{"compound": "BaHBrCl", "space_group": "Pm, monoclinic", "system": "(001) plane strained biaxially by +1%", "method": "HSE", "calculated smallest valence-to-conduction band gap at the same k-point [eV]": 6.245}
{"compound": "ScIn3Se6", "space_group": "R3", "system": "on the lattice of ScIn3S6", "method": "WC", "calculated smallest valence-to-conduction band gap at the same k-point [eV]": 1.058}
{"compound": "Si₇C", "space_group": "P4̄m2, tetragonal", "system": "(001) plane strained biaxially by +0.5%", "method": "M06-SX", "remark": "doubtful", "calculated smallest valence-to-conduction band gap at the same k-point [eV]": 0.239}
{"compound": "WZ GaAs", "expt.": "GaAs (F-43m): band gap 1.43 eV (bulk)", "method": "LDA", "calculated smallest valence-to-conduction band gap at the same k-point [eV]": 0.459}